* V₃WCo₂Ge₃ (vanadium tungsten cobalt germanide) in #38: SevenNet-l3i5 (machine-learned potential) (remark: doubtful: it relaxed to a cell whose proportions differ from the given one's by over 8%; without LO-TO splitting) top zone-centre optical mode 318 cm⁻¹